Calculated properties

* tetragonal Ti5VSb2 in P-4m2, No. 115: DFT-r2SCAN DOS at E_F with SOC 1.06 per eV per atom
* tetragonal RuRh3Pt12 in P4/mmm, No. 123: DFT-r2SCAN DOS at E_F with SOC 1.53 per eV per atom, E_coh with spin-orbit coupling 5.23 eV/atom
* monoclinic UZr3N4 in P2/c, No. 13: DFT-r2SCAN DOS at E_F with SOC 0.54 per eV per atom
* monoclinic Ba6N3Te in P21/m, No. 11: r²SCAN+rVV10 DOS at E_F with SOC 0.10 per eV per atom
* TlCuSbSe3 in P21/m: r²SCAN+rVV10 DOS at E_F with SOC 0.40 per eV per atom
* tetragonal Mg2AuSn in P4/mmm, No. 123: DFT-r2SCAN DOS at E_F with SOC 0.31 per eV per atom
* orthorhombic Cu3Sb2 in Ibam, No. 72: DFT-r2SCAN DOS at E_F with SOC 0.40 per eV per atom
* Ba2Pd2Bi in C2/c: r²SCAN+rVV10 DOS at E_F with SOC 0.50 per eV per atom
* tetragonal Sr2Pd3AgBi4 in P-4m2, No. 115: r²SCAN+rVV10 DOS at E_F with SOC 0.37 per eV per atom
* cubic Au7As in Fm-3m, No. 225: DFT-r2SCAN DOS at E_F with SOC 0.30 per eV per atom
* Ta5W4Ir in P4/mmm: DFT-r2SCAN DOS at E_F with SOC 0.52 per eV per atom, E_coh with spin-orbit coupling 7.65 eV/atom
* orthorhombic In3Sn2Bi2 in Immm, No. 71: r²SCAN+rVV10 DOS at E_F with SOC 0.54 per eV per atom